formula & system & theory & remark & result \\
\hline
AlN(0001) with a 3:4 ratio of adsorbed F to top-layer Al & surface F atom (bonded to Al; 0.1 Å below the adsorbate-free surface's top heavy atom; one of 4 alike) beside intact adsorbed Hf(NMe2)4, areal coverage of 1.00 per square nanometer & HSE06 ΔSCF on r2SCAN+rVV10 geometries & its lab check passed, but had no case like this; the slab has an unscreened polarization field; partly dissociated, with a bond stretched by over 18%; the slab's own field lowers the top's lines by roughly 0.55 eV against the substrate's; a bond of the surface opens & E$_B$(F 1s) (adsorbate-free surface E$_{vac}$ = 0, calibrated to one experimental line) 690.31 eV \\
amorphous Al2O3 between TaN(001) electrodes with 4.8 more O per nm² & added F atom (bonded to 1 Al at 1.71 Å and 1 Ta at 2.18 Å with an angle of 141°; 2.0 Å into the amorphous Al2O3 from the electrode's outer plane) at interstitial F (2.0 Å into the amorphous Al2O3 from the electrode's outer plane) in a stack & r2SCAN ΔSCF & atoms' shifts narrowly missed their lab check; one small model of the interface; the stack has a lower, rebuilt form; the oxide's binding energies are probably too high & Fermi-level-referenced F 1s binding energy (calibrated with one measured line) 686.31 eV \\